DFT results

Within PBE0-D3(BJ)//ωB97X-D3(BJ), the gas-phase dissociative ionization e⁻ + InCl3(NH3) → InCl2(NH3) + Cl⁺ + 2 e⁻ (remark: not checked against measurements) is found to have a thermochemical threshold at 0 K of 16.91 eV.
the gas-phase dissociative ionization e⁻ + PH2(NEt2) → PH(NEt2) + H⁺ + 2 e⁻ was studied in r2SCAN-D4//ωB97X-D3(BJ) (remark: not checked against measurements), where its thermochemical threshold at 0 K equals 16.55 eV.
the reaction Ru(Cp)* + H* → Ru* + CpH* on Ru(10-15) was studied in RPBE//rev-vdW-DF2 (remark: this method puts whole depositions too far uphill), where its energy change of the surface reaction, each species adsorbed on its own equals 0.67 eV.
Within HISS, Cl interstitial defect in amorphous InGaZnO4, cooling rate = 270 K/ps (site where it relaxes to chloride at q = -1, with Cl–In bonds of 2.58 and 2.71 Å, Fermi level at the CBM, referenced to ½Cl2) (remark: a learned potential made the glass; not checked against measurements; one site in one model) is found to have a charged-state formation energy (q = -1) of -2.06 eV.
the gas-phase ion-pair formation e⁻ + SiMe3(iPr) → SiMe2(iPr)⁺ + CH3⁻ + e⁻ was studied in r2SCAN-D4//ωB97X-D3(BJ) (remark: not checked against measurements), where its thermochemical threshold at 0 K equals 9.92 eV.
(cyclopentadienyl)tris(dimethylamido)hafnium adsorbed on a full inhibitor layer of (dimethylamino)trimethylsilane (bound by SiMe3(NMe2) + H* → SiC3H9* + C2H7N; 2.5 per nm²) on a-HfO2 with a surface OH coverage of 6.7 per nm² (1.19 nm² supercell) was studied in optB88-vdW//r2SCAN+rVV10 (remark: not checked against measurements; one patch of a glass that a learned potential made), where its ΔE_ads for the molecularly adsorbed state (negative = stable) equals -1.15 eV.
an isolated system of one neutral calcium atom and one neutral thallium atom (spin treatment: unrestricted, state: lowest found) was studied in scalar-relativistic LDA (remark: unlike r2SCAN's), where its net number of unpaired spins at a separation of 0.5 Å equals 1, its net number of unpaired spins at a separation of 1.4 Å equals 1 and its net number of unpaired spins at a separation of 2.6 Å equals 1.
Within HSE06 ΔSCF on r2SCAN+rVV10 geometries, a surface N atom (bonded to 2 H and Si, and to Si of the adsorbate; donating an H bond to N; 0.1 Å above the adsorbate-free surface's top heavy atom) beside intact adsorbed Si2Cl6 on amorphous Si3N4 with NH2 and NH surface densities of 4.3 and 4.3 nm⁻², respectively (surface coverage 0.86 nm⁻²) (remark: its lab check passed, but had no case like this; one small patch, and a learned potential made the glass; the surface is metastable, as it has a lower form) is found to have a BE(N 1s) relative to E_vac of the surface prior to adsorption (single-line experimental calibration) of 404.21 eV and a N 1s core-level shift with respect to the substrate line of 3.13 eV.
Within HSE06 ΔSCF, an O atom (bonded to 2 Si at 1.64 Å with an angle of 133°; 2.3 Å from the defect's centre; 0.4 Å into the amorphous SiO2 from the interface) at a regular Si-Si bond (charge 0; 1.4 Å into the Si0.75Ge0.25 from the interface) in a stack of SiO2 on Si0.75Ge0.25(001) strained to Si (remark: atoms' shifts narrowly missed their lab check; one small model of the interface; the alloy is an ordered stand-in; atoms move off their sites) is found to have an O 1s binding energy shift relative to the average inside the defect-free amorphous SiO2 of -0.95 eV.
Within r2SCAN+rVV10, single Ta atom on suspended 1H-MoS2 monolayer with three S-column vacancies surrounding a single ring (remark: not checked against measurements; leaving the opening costs more) is found to have a penetration barrier through the sheet from the landing site of 2.25 eV and a ΔE‡ for passage through the sheet from the most stable site of 2.29 eV.
the first transition state in the aqueous cleavage of the Ge-Ge bond of GeH(OH)2-GeH3 (a cluster model of germanium) by water (3 further explicit waters, in pure water, direct path with no adduct; at this point: Ge-O forms, Ge-Ge breaks and H transfer) was studied in B3LYP-D4/C-PCM, where its Ge–Ge_LG distance (LG: leaving group) equals 3.370 Å, its imaginary-mode frequency νi (magnitude) equals 112 cm-1, its Ge···O distance for the bond being formed equals 1.823 Å and its forming bond–leaving group bond angle equals 171 °.
Within r2SCAN, the Zn interstitial (Zn_i) in magnesia (MgO) is found to have a nearest-neighbour Zn–O distance, charge state 0 of 1.99 Å.